Simulation summary

Formula & Symmetry & Case & Theory & Remark & Result \\
\hline
α-CaF$_2$ & - & Pt in an interstitial position ($\mathrm{Pt_{i}}$), in the energetically most favorable arrangement on its migration route & HSE06 & a rival form or path lies close; not checked against measurements & relaxation volume in charge state 0 33.9 Å³ \\
quartz-type GeO$_2$ & - & B in an interstitial position ($\mathrm{B_{i}}$), in the energetically most favorable arrangement on its migration route & HSE06 & depends on the cell's size; a rival form or path lies close; not checked against measurements & relaxation volume (charge state +3, electron reservoir at the VBM) -18.7 Å³; trace of the relaxation volume tensor for q = +3, E$_F$ at the CBM 8.2 Å³ \\
zinc-blende ZnSe & F-43m & In on Zn's site next to a vacancy of Se, in its lowest form at each charge & r²SCAN & not checked against measurements & relaxation volume (charge state -1, electron reservoir at the VBM) -15.9 Å³; trace of the relaxation volume tensor for q = -1, E$_F$ at the CBM -26.5 Å³; minimum dE_f/dε over defect orientations for biaxial tensile strain in the (001) plane, q = -1, E$_F$ at the VBM 3 meV/%; largest (most positive) strain derivative of the formation energy among defect orientations, (001) biaxial tension, charge state -1, Fermi level at the valence band maximum 155 meV/%; dE_f/dε for uniaxial stress ∥ [110] (ε > 0 in tension, q = -1, E$_F$ = E$_{VBM}$, min. over orientations) -10 meV/%; max ∂E$_{form}$/∂ε for [110] uniaxial stress, tension positive, maximum taken over orientations, charge state q = -1, ε$_F$ = VBM 82 meV/% \\
alpha-Al$_2$O$_3$ & R$\bar{3}$c & Hf-Si pair ($\mathrm{Hf_{Al}}$–$\mathrm{Si_{Al}}$), ground-state structure at each charge state q & DD-r²SCAN & not checked against measurements & relaxation volume (charge state -2, electron reservoir at the VBM) 25.8 Å³; trace of the relaxation volume tensor for q = -2, E$_F$ at the CBM 9.7 Å³; rate of change of the formation energy with equibiaxial tensile strain in (001), charge -2, Fermi level at the top of the valence band -1121 meV/%; ∂E$_{form}$/∂ε for [100] uniaxial loading with free lateral relaxation, tensile strain positive, charge -2, Fermi energy at the VBM -395 meV/% \\